According to r2SCAN, Y2Pd2In (P4/mbm, no. 127) has a highest mode slope of 3.4 cm-1/GPa, a highest mode Gruneisen parameter of 1.74, a least Gruneisen parameter of modes from 50 cm-1 of 1.3 and a bulk modulus of 91 GPa.

At the r2SCAN level, SrPdIn2 (Cmcm, no. 63) shows a highest mode slope of 5.4 cm-1/GPa, a highest mode Gruneisen parameter of 1.70, a least Gruneisen parameter of modes from 50 cm-1 of 0.6 and a bulk modulus of 48 GPa.

According to r2SCAN, ordered NiGe0.75Si0.25 (P21/m, no. 11) has a highest mode slope of 3.4 cm-1/GPa, a highest mode Gruneisen parameter of 1.40, a least Gruneisen parameter of modes from 50 cm-1 of 1.3 and a bulk modulus of 155 GPa.

According to r2SCAN, BaAg5 (P6/mmm, no. 191) has a highest mode slope of 5.9 cm-1/GPa, a highest mode Gruneisen parameter of 2.10, a least Gruneisen parameter of modes from 50 cm-1 of 0.1 and a bulk modulus of 61 GPa.

At the r2SCAN level, BaNi2Ge (Pmmn, no. 59) shows a highest mode slope of 6.0 cm-1/GPa, a highest mode Gruneisen parameter of 1.34, a least Gruneisen parameter of modes from 50 cm-1 of 0.5 and a bulk modulus of 64 GPa.

According to r2SCAN, Sc5Sb3S (P63/mcm) has a highest mode slope of 6.8 cm-1/GPa, a highest mode Gruneisen parameter of 1.52, a least Gruneisen parameter of modes from 50 cm-1 of 1.1 and a bulk modulus of 84 GPa.

At the r2SCAN+U level, Sr4V3O10 (Immm, no. 71) (remark: In frozen waves, with the same functional and other k-points, the mode nearest to the one at 581 cm⁻¹ lies at 606, so that frequency is doubtful) shows a highest mode slope of 3.6 cm-1/GPa, a highest mode Gruneisen parameter of 0.90, a least Gruneisen parameter of modes from 50 cm-1 of 0.67 and a bulk modulus of 156 GPa.

According to r2SCAN, chalcopyrite magnesium germanium arsenide has a highest mode slope of 7.1 cm-1/GPa, a highest mode Gruneisen parameter of 1.44, a least Gruneisen parameter of modes from 50 cm-1 of -1.7 and a bulk modulus of 59 GPa.

According to r2SCAN, Ba2GaSbO6 (Fm-3m, no. 225) has a highest mode slope of 7.5 cm-1/GPa, a highest mode Gruneisen parameter of 1.66, a least Gruneisen parameter of modes from 50 cm-1 of 1.03 and a bulk modulus of 159 GPa.

At the r2SCAN level, CaMo2O7 (P21, no. 4) shows a highest mode slope of 1.3 cm-1/GPa, a highest mode Gruneisen parameter of 0.03 and a bulk modulus of 22 GPa.

According to r2SCAN+rVV10, CaMg2Sb2 (P-3m1, no. 164) has a highest mode slope of 5.2 cm-1/GPa, a highest mode Gruneisen parameter of 0.91, a least Gruneisen parameter of modes from 50 cm-1 of 0.91 and a bulk modulus of 44 GPa.

According to r2SCAN+rVV10, V2Se9 (C2/c, no. 15) has a highest mode slope of 3.1 cm-1/GPa, a highest mode Gruneisen parameter of 0.16, a least Gruneisen parameter of modes from 50 cm-1 of -0.06 and a bulk modulus of 18 GPa.

According to r2SCAN+U, MgNi2O4 (I41/a, no. 88) has a highest mode slope of 5.2 cm-1/GPa, a highest mode Gruneisen parameter of 1.38, a least Gruneisen parameter of modes from 50 cm-1 of 0.04 and a bulk modulus of 177 GPa.

At the r2SCAN level, Cu4TiS4 (I-42m, no. 121) shows a highest mode slope of 6.8 cm-1/GPa, a highest mode Gruneisen parameter of 1.28, a least Gruneisen parameter of modes from 50 cm-1 of -0.8 and a bulk modulus of 84 GPa.

According to r2SCAN, CrB-type YGe has a highest mode slope of 3.8 cm-1/GPa, a highest mode Gruneisen parameter of 1.53, a least Gruneisen parameter of modes from 50 cm-1 of 1.4 and a bulk modulus of 84 GPa.

At the r2SCAN+U level, MnCrAsO6 (P42nm, no. 102) shows a highest mode slope of 5.0 cm-1/GPa, a highest mode Gruneisen parameter of 1.46, a least Gruneisen parameter of modes from 50 cm-1 of -4.6 and a bulk modulus of 240 GPa.

At the r2SCAN level, BaPdF4 (I4/mcm, no. 140) shows a highest mode slope of 7.0 cm-1/GPa, a highest mode Gruneisen parameter of 0.85, a least Gruneisen parameter of modes from 50 cm-1 of -3.9 and a bulk modulus of 62 GPa.

According to r2SCAN, Gd2Ti4O11 (C2/c, no. 15) has a highest mode slope of 3.4 cm-1/GPa, a highest mode Gruneisen parameter of 0.60, a least Gruneisen parameter of modes from 50 cm-1 of -0.16 and a bulk modulus of 148 GPa.

At the r2SCAN level, pentacopper silicide (Cmmm, no. 65) shows a highest mode slope of 3.8 cm-1/GPa, a highest mode Gruneisen parameter of 2.22, a least Gruneisen parameter of modes from 50 cm-1 of 1.93 and a bulk modulus of 164 GPa.

At the r2SCAN level, Ba3GeO5 (I4/mcm) shows a highest mode slope of 4.8 cm-1/GPa, a highest mode Gruneisen parameter of 0.49, a least Gruneisen parameter of modes from 50 cm-1 of 0.19 and a bulk modulus of 77 GPa.

According to r2SCAN+rVV10, Ca3BiAs (Pmmn, no. 59) has a highest mode slope of 6.2 cm-1/GPa, a highest mode Gruneisen parameter of 0.98, a least Gruneisen parameter of modes from 50 cm-1 of 0.6 and a bulk modulus of 41 GPa.

According to r2SCAN+U, Sr5Mn3O12F (P63/m, no. 176) has a highest mode slope of 5.5 cm-1/GPa, a highest mode Gruneisen parameter of 0.49, a least Gruneisen parameter of modes from 50 cm-1 of -3.6 and a bulk modulus of 77 GPa.

At the r2SCAN level, Ag2GaAlO4 (P-3m1, no. 164) shows a highest mode slope of 4.9 cm-1/GPa, a highest mode Gruneisen parameter of 1.09, a least Gruneisen parameter of modes from 50 cm-1 of -1.1 and a bulk modulus of 164 GPa.

According to r2SCAN+rVV10, AgGa2AsSe2 (I-4m2, no. 119) has a highest mode slope of 4.5 cm-1/GPa, a highest mode Gruneisen parameter of 1.06, a least Gruneisen parameter of modes from 50 cm-1 of -0.8 and a bulk modulus of 65 GPa.